Simulation summary

| compound | system | functional | remark | result |
|---|---|---|---|---|
| O-deficient site (V_O) with 2 H added, close to the a-SiO₂/a-InGaZnO₄ interface | a-InGaZnO₄ side of interface 1, d = 1.3 Å | HISS | one site in one model; the glass itself may hold the carrier; the passivant doesn't stay bonded at the defect; includes a wider rearrangement of the stack; an unsure charge correction; the same calculation in HSE06 missed its lab check | +4/+2 trap level above the valence band edge of amorphous InGaZnO₄ 3.03 eV |
| In-on-Al substitutional defect near the amorphous Al₂O₃/amorphous InGaZnO₄ heterointerface | site in the amorphous InGaZnO₄ film, 0.2 Å off interface 1, CN = 5 (O) | HSE06 | one site in one model; a metastable level; this method missed its lab check | +2/+1 trap level above the valence band edge of amorphous InGaZnO₄ 1.70 eV; E_C − E_t (+2/+1, a-InGaZnO₄) 0.92 eV; +2/+1 trap level above the valence band edge of amorphous Al₂O₃ 1.31 eV; E_C − E_t (+2/+1, a-Al₂O₃) 4.13 eV; +1/0 trap level above the valence band edge of amorphous InGaZnO₄ 0.93 eV; E_C − E_t (+1/0, a-InGaZnO₄) 1.69 eV |